At the GGA-PBEsol level, the band of the C-H stretch of CH bonded to two C (5 modes per cell) at the reacting site after the step O-H* + SiPh(OMe)3 → O-SiPh(OMe)2* + MeOH on hydroxylated α-Al2O3(0001), with 15.3 bridging OH per nm² (1.4 nm² cell) (remark: not checked against measurements; the product may have lower forms; rough, from few k-points) shows an IIR per cell (in-plane, x + y) of 36 km/mol. According to r²SCAN+rVV10, the band of the umbrella of CH3 bonded to N (2 modes per cell) at the reacting site before the step O-H* + (O)2Hf(NEtMe)2* → (O)3Hf(NEtMe)* + HNEtMe (earlier: Hf(NEtMe)4 binds at O-H and loses NEtMe as HNEtMe, then the grafted group loses NEtMe as HNEtMe to another O-H) on amorphous SiO2 with 4.1 OH per nm² (1.5 nm² cell) (remark: not checked against measurements; one small patch, and a learned potential made the glass) has an infrared intensity I⊥ (per cell, field perpendicular to the surface plane) of 1.5 km/mol.